Simulation summary

Crystal  Space group  Case  Theory  Remark  Result
near-interfacial In DB backed by one O and two P in the HfO2/InP(001) heterostructure (In-terminated substrate)  -  0.9 Å into the InP from interface 2, the lower cation-terminated (001) face of InP against HfO2, total charge +1, reaction: In-H → bare In + H in a nearby bond  HISS  one path at one site in one model; an end point may not be fully relaxed; the path dips below its start; the products have a lower arrangement; not checked against measurements  reaction energy (final less initial state) -0.41 eV
OH-terminated a-InGaZnO4, reconstructed, with 1.7 F/nm² substituted for OH  -  recoil ejection of F from the surface, momentum imparted along the outward normal to F lying 0.55 Å below the uppermost atom and held to the surface by 1 F-In bond, 1.16 nm² surface cell at 0 K  r2SCAN+rVV10 on r2SCAN geometries  not checked against measurements; a learned potential made the glass  frozen-atom removal energy (to take neutral F far away with every atom frozen) 5.24 eV
amorphous phase of In-Ga-Zn-O with 3:2:1 cation stoichiometry  -  Ga atom (bonded to 5 O at 1.81 to 2.09 Å), defect-free, melt-quenched sample 4  HSE06 on r2SCAN geometries  such values missed their lab check; a learned potential made the glass  quadrupole coupling C_Q of ⁷¹Ga -26.9 MHz
dissociation of [Au(C3H4N2)(H2O)3]³⁺ into [Au(C3H4N2)(OH)(H2O)2]²⁺ and H⁺ in water  -  ligand, in any protonation state: pyrazole  ωB97M-V/SMD//B3LYP-D4 with 12 explicit outer waters plus a DLPNO-CCSD(T) correction found without them  the same calculation in ωB97M-V/SMD missed its lab check; the method's mean absolute error on like measurements is 1.9 log units  pKa at 25 °C -5.2
*CH3CH + *O → *CH2CH + *OH on Rh(100)  -  -  harmonic transition-state theory on optB88-vdW//rev-vdW-DF2  the same calculation in rev-vdW-DF2 missed its lab check on barriers; a lower path, on which other bonds change too, may exist  log10 of the forward rate constant in s⁻¹ (200 °C, per site at unit coverages) 1.7; log10 of the forward rate constant in s⁻¹ (300 °C, per site at unit coverages) 3.5; log10 of the forward rate constant in s⁻¹ (400 °C, per site at unit coverages) 4.8; log10 of the backward rate constant in s⁻¹ (300 °C, per site at unit coverages) 1.6
MgZnO2 in space group Pmc2₁ doped to 2.6×10²¹ cm⁻³ with W on the Mg sublattice (12.5% of sites)  -  ordered alloy phase, periodic dopants in the neutral charge state, undoped r2SCAN lattice vectors, spin-orbit effects omitted  DFT-r2SCAN  not checked against measurements; the host is distorted throughout the cell  shift on doping of the lowest level into which the valence band edge splits (minority spin) -0.492 eV; spectral weight of the lowest level into which the valence band edge splits (minority spin) 9 %; shift on doping of the second-lowest level into which the valence band edge splits (minority spin) -0.360 eV; spectral weight of the second-lowest level into which the valence band edge splits (minority spin) 14 %; shift on doping of the third-lowest level into which the valence band edge splits (minority spin) 0.031 eV; spectral weight of the third-lowest level into which the valence band edge splits (minority spin) 45 %
nickel (Ni)  -  diffusion of the Ti_Ni-Vac_Ni complex, path: the lowest for long-range travel  DFT-PBEsol  the same calculation in RPBE missed its lab check  lowest principal value of the saddle's elastic dipole less the ground state's orientation average (positive if it expands the crystal) -1.9 eV; middle principal value of the saddle's elastic dipole less the ground state's orientation average (positive if it expands the crystal) 0.8 eV; highest principal value of the saddle's elastic dipole less the ground state's orientation average (positive if it expands the crystal) 8.7 eV
β-silicon nitride  -  C_Si–Ti_Si complex, defect charge -3, electron spin 1/2, point symmetry ~C1  DFT-HSE06  -  net spin on all the C atoms 0.00 electrons; net spin on all the N atoms 0.06 electrons; net spin on all the Si atoms 0.03 electrons; net spin on all the Ti atoms 0.91 electrons
bilayer of GaSe-type Ga2SSe (Se-Ga-Ga-S from the bottom) on SnS2 in AbC CbbC stacking  -  atomic planes listed from the bottom, A/B/C for anions, layers strained to share one in-plane unit cell  HSE06-D3(BJ) on r2SCAN+rVV10 geometries  not checked against measurements  electrostatic potential step (vacuum above minus below) -217.0 mV
substitutionally Al-doped Σ5 (310)[001] symmetric tilt GB in fcc Cu  -  0.20 nm² of GB area per Al atom, stretched perpendicular to the GB plane at 0 K, in-plane lattice parameters fixed, bicrystal of 40 sites, 3.6 Å minimum width, GBs 12 Å apart, strain measured from the undoped bicrystal length, tension taken as positive  DFT-PBEsol  -  normal stress (at 18% strain) 19.3 GPa; normal stress (at 21% strain) 20.2 GPa
rutile germanium oxide  P4_2/mnm  Cd_Ge center, charge -1, spin 1/2, about D2h symmetry, nucleus: Ge with 6 O at 1.85 to 1.91 Å, 3.45 Å from the atom with the most spin, mean of 4 alike  PBEsol on HSE06 geometries  -  quadrupole coupling eQVzz/h of ⁷³Ge 10.7 MHz; net spin on the atom (in its Voronoi cell) 0.000 electrons
gallium(III) arsenide (GaAs)  -  Ir_Ga center, charge +2, atom: Ga with 4 As at 2.44 to 2.52 Å, 4.0 Å from the defect  r2SCAN ΔSCF  such values missed their lab check, which had only other elements; one k-point can split like atoms by about 0.3 eV  core-level Ga 2p binding-energy shift (relative to the perfect crystal) 0.36 eV; initial-state part of the Ga 2p shift (relative to the perfect crystal) 0.42 eV; final-state (screening) part of the Ga 2p shift (relative to the perfect crystal) -0.06 eV
clean (110) facet of NiAl  -  ordered monolayer of the carboxylic acid C19H38O2 (R-COOH → RCOO* + ½ H2, R = octadecyl), areal density 3.46 nm⁻², 2-molecule supercell  r2SCAN+rVV10 on rev-vdW-DF2 geometries  this kind of calculation missed its lab check; such changes were mostly too negative  change in work function on coating -1.71 eV
van der Waals bilayer of MoSSe in AbA BcB registry with the Se sides of its two Se-Mo-S layers facing each other  -  P⊥ = 1 GPa, sites bottom → top, anions uppercase  rev-vdW-DF2 with spin-orbit coupling  not checked against measurements  valence band maximum relative to the vacuum above (at Γ) -6.034 eV; share of the valence band maximum on layer 1 from the bottom 45 %; share of the valence band maximum on layer 2 from the bottom 55 %; conduction band minimum relative to the vacuum above (at 0.55 of the way from Γ to K) -4.823 eV; share of the conduction band minimum on layer 1 from the bottom 58 %; share of the conduction band minimum on layer 2 from the bottom 42 %
amorphous phase of In-Ga-Zn-O with 2:3:1 cation stoichiometry  -  Ga atom (neighbours O at 1.82, 1.83 and 1.83 Å; H at 1.64 Å; nearest metal Ga at 3.14 Å; 1.64 Å from the defect) at an O vacancy holding two H (charge +2; as one H on metal and a hydroxyl; the missing O was bonded to 1 In and 2 Ga; nearest metals Ga at 1.9 Å, In at 2.1 Å, Ga at 2.5 Å, In at 3.1 Å and Ga at 3.5 Å)  LAK ΔSCF on r2SCAN geometries  not checked against measurements; a learned potential made the glass; without the cell's charged background, about 0.2 eV higher per unit of positive charge  core-level Ga 2p binding-energy shift (relative to its element's mean in the defect-free film) 0.01 eV
single Sr adatom on freestanding 1H-MoS2 monolayer with a vertical O_S + O_S substitutional pair  -  -  RPBE on r2SCAN+rVV10 geometries  the same calculation in r2SCAN+rVV10 missed its lab check; may not be converged  binding energy (at its deepest site, against the free atom, positive if bound) 1.26 eV; energy relative to the free atom (at the transition state for passing through) 6.06 eV; energy relative to an adatom on the pristine sheet (at its deepest site) -0.56 eV; energy relative to an adatom on the pristine sheet (at the transition state for passing through) 6.76 eV